Computed values

the gas-phase oxidative addition RuCl4 + HI → RuHCl4I was studied in ωB97X-D3(BJ) (remark: a ground state's spin is unsure; spin-contaminated), where its entropy of activation along the spin-triplet route from free reactants at 298 K (1 bar standard state) equals -125.2 J/(mol K) and its ZPE correction to ΔH‡ (triplet surface, relative to separated reactants) equals 5.0 kJ/mol. the aqueous cleavage of the Ga-O bond of [Ga(OH)3-OSi(OH)3]⁻ (a cluster model of a silicate of Ga) by H3PO4 (3 further explicit waters, etchant at 1 mol/L, a path on which the metal first binds the new group) was studied in r2SCAN-D4/SMD//B3LYP-D4 (remark: this method missed its lab check; the metal has fewer neighbors than in many solids, so may react far more easily than its film; the metal may hold too few waters; ωB97M-V's barriers on metals are below measured ones; forms with a further bridge, which can be much lower, were left out), where its Gibbs energy of activation at 25 °C taken as the largest increase from the reactants or any preceding minimum equals 36.3 kJ/mol and its log10 of the pseudo-first-order Eyring rate constant per bond in s⁻¹ at 25 °C and 1 mol/L etchant equals 6.4. Within ωB97X-D3(BJ), the gas-phase reaction Ru(dmpd)2 + Si(NH2)4 → Ru(dmpd)(NH2) + Si(NH2)3(CH(C(CH2)(CH3))2) (second reactant: a molecular model of an amino group; surface modeled: silicon nitride; dmpd: 2,4-dimethylpentadienyl) is found to have a r(Ru–C) of the reacting bond in the first reactant of 2.15 Å, a Mayer bond order of the first reactant's reacting ruthenium–carbon bond of 2.79, a Hirshfeld charge q_Ru in reactant 1 of 0.38 e, a bond distance d(Si–N) (reactant 2, reacting bond) of 1.72 Å, a Si–N Mayer bond order in the second reactant (reacting bond) of 1.18 and a Hirshfeld charge on Si in the second reactant of 0.46 e. Within rev-vdW-DF2, the reaction H2* → 2 H* on Al-terminated Al3Ti(110) precovered with 3.6 N(CH3)2 per nm² (1.4 nm² cell) (remark: this method missed its lab check on clean surfaces' barriers; DFT didn't follow the whole path; the clean surface's value is doubtful) is found to have a transition-state destabilisation relative to the clean surface, both energies referenced to the gas (positive = less stable) of 0.04 eV. A Ru atom (in O3Ru; bonded to 3 O, and to Ir of the surface) of the adsorbed product of the step RuO4 → RuO3* + O* on bare Ir(111) surface (coverage 0.98 per nm²) was studied in RPBE ΔSCF on r2SCAN+rVV10 geometries (remark: not checked against measurements; the product may have lower forms; less sure for a transition metal in a compound), where its EB(Ru 3d5/2) + Φ(adsorbate-free surface) − EB(Ru 3d5/2 of Ru bonded to 4 O in gas-phase RuO4) equals -7.75 eV. Within HSE06, Al on Hf's site next to Al on Hf's site in monoclinic HfO2 (P21/c) (net spin 1 μB at charge +1 and 0 μB at charge 0) (remark: the same atoms are lower as another defect; such barriers missed their lab check, and real ones can be far lower) is found to have an Eb,n (classical, CC diagram, q = +1 before capture) of 2.06 eV. An F atom (in F2S; bonded to S; one of 2 alike) of reacted SF4 (split into F2S (on Ge) and 2 × F (on Ge)) on pristine p(2×2)-reconstructed Ge(100) with buckled dimers (coverage 0.78 per nm²) was studied in r2SCAN ΔSCF on r2SCAN+rVV10 geometries (remark: not checked against measurements; other products may be lower; less sure, as electrons probably drifted into a level that the hole pulls down), where its F 1s BE shift from the 4-atom average of F bonded to S in gas-phase SF4 equals -3.09 eV and its final-state (screening) contribution to the F 1s binding-energy shift relative to F bonded to S in gaseous SF4, averaged over 4 such atoms equals -3.48 eV. Mo(PF3)6 adsorbed on the Mo-precovered (19.4 nm⁻²), Si-terminated (112) surface of tetragonal MoSi2 (1.65 nm² cell) was studied in rev-vdW-DF2, where its Bader charge on the adsorbate (net) equals -0.23 e, its change in work function due to adsorption equals -0.61 eV and its top harmonic vibrational frequency of the adsorbed species equals 897 cm^-1. Within r2SCAN+rVV10, a Cl atom (bonded to Zr; 3.9 Å above the adsorbate-free surface's top heavy atom) of intact adsorbed ZrCl4 on bare amorphous Al2O3 (coverage 0.90 per nm²) (remark: one small patch, and a learned potential made the glass; at best metastable, as a reacted form is lower) is found to have a r(Cl-Zr) of 2.37 Å. C on the Si site adjacent to Na at an interstitial site in low quartz (silicon(IV) oxide) (charge 0, spin 1/2, about C1 symmetry) was studied in r2SCAN on HSE06 geometries, where its total net spin on carbon atoms equals 0.68 electrons, its total net spin on sodium atoms equals 0.01 electrons, its total net spin on oxygen atoms equals 0.28 electrons and its total net spin on silicon atoms equals 0.03 electrons. Within LDA, rock salt AlN with P on 2.08% of the anion sites (stress-free, Al48PN47 cell) (remark: the same calculation in r2SCAN+rVV10 missed its lab check) is found to have an energy relative to the wurtzite-type (B4) structure of 241.6 meV per formula unit. Within HSE06 on r2SCAN geometries, a Zn atom (bonded to 4 O; 3.87 Å from the defect) at interstitial H (charge -1; as H on metal; nearest metals In at 1.9 Å, In at 2.0 Å, In at 2.8 Å, Zn at 3.0 Å and In at 3.2 Å) in amorphous In-Zn mixed oxide with a molar In-to-Zn ratio of 5:1 (remark: such values missed their lab check; a learned potential made the glass; usually not the lowest form at this charge; includes a lasting rearrangement of the glass) is found to have a ⁶⁷Zn quadrupole coupling C_Q (eQV_zz/h) of -26.4 MHz.